Calculated properties

RuSi [Pm-3m, No. 221], Ta solute, element-rich limits at μ_i = μ_i(pure element) or where a vacancy formation energy reaches zero, other compounds neglected by r2SCAN meta-GGA (remark: not checked against measurements; this route is in doubt) → equilibrium activation energy for diffusion by the interstitial mechanism, relative to its most stable site (Ru-rich limit) 9.30 eV, equilibrium activation energy for diffusion by the interstitial mechanism, relative to its most stable site (Si-rich limit) 9.10 eV
Ru(chd)(CO)3 adsorbed on Al-terminated RuAl(100) precovered with 6.2 CH3 per nm², 1.61 nm² cell, chd: 1,3-cyclohexadiene by optB88-vdW//rev-vdW-DF2 (remark: the same calculation in rev-vdW-DF2 missed its lab check on clean surfaces) → ΔE_ads (negative for stable adsorption) -0.89 eV, change in E_ads with respect to the pristine surface (positive = less strongly bound) 0.52 eV
gaseous Mo(CO)4(NMe3), name: tetracarbonyl(trimethylamine)molybdenum by binary-encounter-Bethe (BEB) theory on G0W0 levels//ωB97X-D3(BJ) (remark: not checked against measurements) → total EI cross section (50 eV) 28.0 Å², total EI cross section (70 eV) 30.2 Å², total EI cross section (100 eV) 29.9 Å², total EI cross section (200 eV) 24.5 Å², total EI cross section (500 eV) 14.7 Å², total EI cross section (1000 eV) 9.03 Å²
F/Rh(211) (stepped surface), F coverage 1.4 atoms/nm², lowest-energy site by rev-vdW-DF2 → lowest of the three F normal-mode frequencies in a rigid host 61 1/cm, middle of the three vibrational frequencies of F (host atoms fixed) 200 1/cm, frequency ν of the stiffest of the three localized F modes with the host held fixed 378 1/cm
CH3OH adsorbed on CH2CHCH2-precovered Ru(0001) with 2.9 CH2CHCH2 per nm², cell cross-section 1.02 nm^2 by RPBE//rev-vdW-DF2 (remark: the same calculation in rev-vdW-DF2 missed its lab check on clean surfaces; it binds differently on the clean surface) → change in E_ads with respect to the pristine surface (positive = less strongly bound) 0.13 eV
step NH3* + Cl* → NH2* + HCl* on the η2-CuAl(001) surface terminated by Al/Cu (setting b < c < a) by rev-vdW-DF2 (remark: this method missed its lab check; a lower minimum lies just before the saddle) → activation energy relative to the separately adsorbed reactants 1.75 eV
aqueous-phase scission of the Si-N linkage of the cluster Si(NH2)2F-N(SiH3)2 (model for Si3N4) by HO2⁻, keeping the anion's O-O bond unbroken, 3 additional explicit water molecules, 1 M etchant, associative mechanism by ωB97M-V/C-PCM//B3LYP-D4 (remark: this method missed its lab check) → Gibbs free energy of the reactant complex relative to the separated reactants at 25 °C 21.0 kJ mol⁻¹, Gibbs free energy of the first transition state (Si-O bond formation and H transfer) relative to the separated reactants at 25 °C 43.1 kJ mol⁻¹, ΔG(INT1, adduct) at 25 °C relative to separated reactants -10.2 kJ mol⁻¹, G_rel of the 2nd TS (H transfer, 25 °C, reference: reactants at infinite separation) 2.3 kJ mol⁻¹, Gibbs free energy of the second intermediate (adduct) relative to the separated reactants at 25 °C 3.3 kJ mol⁻¹, free energy of TS3 with respect to the isolated reactants at 25 °C for Si–O bond formation with 2 hydrogen transfers 36.4 kJ mol⁻¹
W(110) with no preadsorbed species, band of the bend of CH bonded to two C and two W (mixed with the bend of CH bonded to two C and W; C-C stretch of CH bonded to two C and W; the 3rd highest in wavenumber of 5 such; 2 modes per cell) at the reacting site after the step RuCp2 → Ru(C5H5)* + C5H5*, supercell cross-section 1.1 nm² by DFT (PBEsol) (remark: such values missed their lab check in r2SCAN+rVV10; the product may have lower forms) → intensity-weighted mean harmonic frequency 878 1/cm
elementary step SiHCl3* → SiCl3* + H* on CoSi(100) (Co/Si termination) precovered with 1.9 ethylcyclopentadienyl (EtCp) per nm², cell cross-section 1.56 nm^2 by optB88-vdW//rev-vdW-DF2 (remark: the same calculation in rev-vdW-DF2 missed its lab check on clean surfaces' barriers; it may split as it lands) → activation energy from the adsorbed reactant 0.55 eV
Si dangling bond (backed by two O and one Si) with added OH near the interface of SiO2 on Si(111), 1.4 angstroms inside the SiO2 (amorphous) from interface 1 by r2SCAN meta-GGA (remark: one site in one model; the site was built around H, so may be tight; a lower structure may be missing; not checked against measurements) → energy of the passivation reaction with O2 and H2 molecules as atom reservoirs, Fermi level at the mid-gap of Si, exothermic < 0 -5.34 eV, energy change on passivation by H2O, giving off 1/2 H2, with the Fermi level at the centre of the silicon band gap (negative if energy is released) -2.85 eV
4H-SiC, complex formed by Mg substituting for Si and P substituting for Si (MgSi–PSi), ground-state structure at each charge state q by r2SCAN meta-GGA (remark: not checked against measurements) → relaxation volume in charge state 0 4.7 Å3, slope of the defect formation energy versus biaxial strain in the (001) plane (tensile positive) for charge state 0 -118 meV/%, strain sensitivity of the defect formation energy under [100] uniaxial tensile stress, signed minimum over orientations (q = 0) -93 meV/%, strain derivative of the defect formation energy for uniaxial stress along [100] (tensile strain positive), charge state 0, maximum over defect orientations -5 meV/%
bare (111)-oriented aluminum surface, ordered monolayer of the carboxylic acid C8H8O2 (R-COOH → RCOO* + ½ H2, R = benzyl) by BEEF-vdW on rev-vdW-DF2 geometries (remark: this kind of calculation missed its lab check) → most stable coverage by energy per molecule (among 3.63, 4.15 and 4.84) 3.63 molecules/nm²
vapor-phase oxidative addition Rh(Me-amd)(CO)2 + CH3CH2I ⟶ Rh(Me-amd)(C2H5)I(CO)2, Me-amd: N,N'-dimethylacetamidinate by r²SCAN-D4//ωB97X-D3(BJ) (remark: the same calculation in ωB97M-V missed its lab check on transition metals' reaction enthalpies; a species has a lower, rearranged form; the path may end in a higher isomer of the product) → 298 K reaction enthalpy -62.5 kJ mol⁻¹
c-BN, complex formed by Mg substituting for B and Mg substituting for B (MgB–MgB), charge -1, spin 1/2, about C2v symmetry, nucleus: N with 4 B at 1.54 to 1.58 Å, 2.37 Å from the atom with the most spin, mean of 4 alike by HSE06 hybrid DFT → isotropic ¹⁴N hfcc 4.07 MHz, nitrogen-14 anisotropic hyperfine parameter (A∥ − a)/2 2.47 MHz, ¹⁴N nuclear quadrupole coupling constant 0.42 MHz, EFG asymmetry parameter η 0.75, N↑ − N↓ in the atom's Voronoi cell 0.036 electrons, spin-up minus spin-down s occupation in the atom's PAW sphere 0.002 electrons
cyclic surface species [C(CHCH2)CHCHCHCH] on the Al termination of NiAl(100) by RPBE//rev-vdW-DF2 (remark: the same calculation in rev-vdW-DF2 missed its lab check) → formation energy with CH4(g) and H2(g) as reference states 7.27 eV
gas-phase dissociation AlCl2(dmae) → AlCl(dmae) + Cl, dmae: 2-dimethylaminoethoxo by CCSD(T)//ωB97X-D3(BJ) (remark: not checked against measurements) → D_0 5.41 eV
hydroxylated monoclinic HfO2(-111), with 2.3 terminal OH and 2.3 bridging OH per nm², reaction O-H* + WCl5 → O-WCl4* + HCl (first ligand exchange), 1.31 nm² cell by r²SCAN+rVV10 (remark: not checked against measurements; a surface atom is also pulled from its site) → E_rxn at the most stable site found (separated products vs. separated reactants) -2.49 eV
alpha-Al2O3 [R-3c, No. 167], complex formed by C substituting for Al and C substituting for Al (CAl–CAl), charge +4, Ci symmetry, atom: the other of the defect's two C, with 3 O as neighbours by r2SCAN meta-GGA → Einstein wavenumber ν̃_E in the stiffest direction with the remaining atoms held fixed 1299 1/cm, Einstein-oscillator wavenumber ν̃_E for one atom vibrating along its second-stiffest axis in an otherwise rigid lattice 1155 1/cm, single-atom vibrational frequency in the softest direction with all other atoms frozen 739 1/cm
the reaction SiHCl3* → SiCl3* + H* on Si-terminated IrSi(011) (axes b < a < c) precovered with 19.1 Ir per nm², 1.57 nm² cell by rev-vdW-DF2 (remark: this method missed its lab check on clean surfaces' barriers; further bonds break past the saddle) → E_a,app (from the gas-phase reactant) -0.40 eV
alpha-quartz GeO2 [P3_121, No. 152], Pt substituting for Ge (PtGe) by HSE06 hybrid DFT (remark: not converged with the cell's size; spin-orbit coupling matters here, and is left out; less sure for a partly filled d or f shell; a charge may not be stable; the carriers may be the host's own; the host's gap may be too narrow) → (4+/3+) level relative to the valence band maximum 0.15 eV, (4+/3+) level's depth below the conduction band minimum 5.43 eV
Co [P6_3/mmc, No. 194], under uniaxial strain perpendicular to (0001), in-plane lattice parameters fixed by DFT (PBEsol) → stiffness of the softest long-wavelength acoustic mode at a tensile strain of 6% 70.4 GPa, stiffness of the softest long-wavelength acoustic mode at a tensile strain of 9% 54.0 GPa
amorphous indium gallium zinc oxide (In:Ga:Zn = 2:1:1 in atomic ratio) with interstitial hydrogen by r2SCAN meta-GGA (remark: a learned potential made the glass; the activation energy is too high, to judge by measurements) → std. dev. over samples of the long-range hopping barrier from the deepest site, charge +1 0.17 eV
isolated Cr adatom on the bare TaC(100) surface by r²SCAN+rVV10 → d_TS(ad–C), shortest, lowest-barrier hop 2.47 Å, height above the topmost atom of the clean surface at the saddle point of the lowest-barrier hop 1.99 Å, q_Bader(TS), lowest-barrier hop 0.36 e, magnitude of the adatom's Hirshfeld spin moment at the transition state of the lowest-barrier hop 4.56 μB
ZnInGaO4 [R3m, No. 160], B substituting for In (BIn), ordered supercell, q = +3, 1 unpaired electron, off-site B, no phonon–carrier scattering, 1×10²⁰ cm⁻³, direction-averaged by PBEsol (partly with r²SCAN force constants) + T-matrix and Boltzmann transport (remark: the same calculation in r2SCAN missed its lab check on dopants that give free carriers; the defect's scattering is probably a little low; leaves out scattering by the defect's spin or reorientation; the real, disordered material conducts heat much less well) → κ_L at 200 K 20.4 W/m·K, κ_L at 400 K 10.9 W/m·K, κ_L at 600 K 7.65 W/m·K